Se₃Y₄ (Cmmm, orthorhombic), face: (2 0 1)
functional: r2SCAN meta-GGA
surface energy of the lowest termination of (201): 0.57 J/m²
work function of the lowest termination of (201): 2.79 eV